Q: What does r2SCAN give for neutral interstitial H in rock-salt zirconium(III) nitride (32-site supercell)?
A: The near-Fermi-level density of states (DOS, window half-width ≈ 0.4 eV) is 0.303 states/eV per atom.